Computed values

r2SCAN predicts that Cd on the Sc site (CdSc) in pyrochlore-type scandium pyrosilicate (1/8 substitution) has a substitution energy of 8.37 eV. BEEF-vdW gives neutral antisite Ca on the Rh sublattice (CaRh) (site 4 of 4) in InRh8Ca3 [Cm] (36-atom simulation cell) an electronic DOS in a window of about ±0.4 eV centered on the Fermi energy of 0.920 states/eV per atom. r2SCAN gives InLiCa10 [P-1] a density of 1.865 g/cm3, an average nearest-neighbor distance of 3.423 Å, an a-axis lattice constant of 7.017 Å, a b of 8.069 Å, a length of lattice vector c of 9.464 Å and an average distance between In and its 8 nearest neighbours of 3.377 Å. HSE06 predicts that ordered Cd0.5Hg0.5Te0.5S0.5 [Cc] has a calculated bandgap of 0.83 eV. HSE06 predicts that Sn on the Al site (SnAl) (site 1 of 3) in ordered Ga0.5Al0.5P0.5Sb0.5 [Pm] (1/12 substitution) has a calculated largest eigenvalue gap in the neighborhood of the Fermi level of 0.565 eV and a calculated ε(lowest unoccupied) − ε(highest occupied) of 0.000 eV. optB88-vdW gives the (100) surface of ZnAl [P4/nmm] (4.2 Å film) a work function of 4.35 eV. SCAN gives VCu3SSe3 [R3m] a CBM effective mass of 1.62 m0. HSE06+D3 gives a sheet of ScSe2 [P-1] (2L) a calculated direct gap E_g,dir of 2.677 eV and a hole effective mass (harmonic mean over directions) of 1.293 m0. r²SCAN+SOC predicts that Sb on the S site (SbS) (site 1 of 3) in MoTa4S3Se7 [Cm] (1/9 substitution) has an electronic DOS in a window of about ±0.4 eV centered on the Fermi energy of 0.494 states/eV per atom. r²SCAN+D3(BJ) gives AlSc6N7 [C2/m] an E_f of -2.11 eV atom⁻¹. r2SCAN predicts that La2Pt4Ga3Al [P-4m2] has an electronic DOS in a window of about ±0.4 eV centered on the Fermi energy of 0.635 states/eV per atom. PET-OMat-S (machine-learned potential) predicts that In on the Cd site (InCd) (site 7 of 8) in ordered CdS0.125Se0.875 [P3m1] (1/24 substitution) has a substitution energy of 0.46 eV. rVV10 predicts that a neutral native Te interstitial (Te_i) in ordered ReSe0.5Te1.5 [P-1] (36-atom supercell, elemental reference states) has an E_f of 2.99 eV. mBEEF gives neutral antisite Fe on the Ir sublattice (FeIr) in IrFe3 [Fm-3m] (32-atom simulation cell) an electronic DOS in a window of about ±0.4 eV centered on the Fermi energy of 0.616 states/eV per atom, a DOS spin polarization near E_F of -23.94 %, a total spin moment m_s of the cell of 77 μB and a maximum local spin moment of 2.980 μB. PBEsol gives a neutral Rh vacancy in CaLaRh2 [P4/mmm] (32-atom cell, from the pure elements) an E_f of 0.57 eV. HISS predicts that S substituting for F in cubic Rb2TiF6 [Fm-3m] (1 in 24) has a calculated ε(lowest unoccupied) − ε(highest occupied) of 3.171 eV and a total spin moment m_s of the cell of 1 μB. vdW-DF3-opt2 gives AgAuTa [P4/nmm] (remark: doubtful: it includes the strain energy of another functional's geometry) an E_f of -0.10 eV atom⁻¹. r2SCAN predicts that a neutral Nb monovacancy (VNb) in AlNbO4 (aluminum orthoniobate) [C2/c] (24-atom simulation cell) has a calculated largest eigenvalue gap in the neighborhood of the Fermi level of 1.361 eV and a calculated ε(lowest unoccupied) − ε(highest occupied) of 0.326 eV. PBEsol gives Au4ZrLi [F-43m] an E_f of -0.22 eV atom⁻¹. PBEsol gives a neutral Sc monovacancy (VSc) in IrFe3Sc2 [R-3m] (24-atom simulation cell) an electronic DOS in a window of about ±0.4 eV centered on the Fermi energy of 0.936 states/eV per atom, a DOS spin polarization near E_F of -17.90 %, a total spin moment m_s of the cell of 19.25 μB and a maximum local spin moment of 1.885 μB. r²SCAN+D3(BJ) gives a neutral Au vacancy (site 2 of 2) in ScAuO3 [Cmmm] (30-atom cell) a total spin moment m_s of the cell of 1 μB and a maximum local spin moment of 0.517 μB. LDA gives a (111) film of Cu2P (with a thickness of about 12 Å) a work function of 5.00 eV. MACE-MPA-0 (machine-learned potential) predicts that Si2S3O [C2] has a bulk modulus B of 32 GPa. PBEsol gives a neutral Au-on-Sc antisite (8-fold site) in Sc3Pt2Au [P4/mmm] (24-atom cell) an electronic DOS in a window of about ±0.4 eV centered on the Fermi energy of 0.567 states/eV per atom.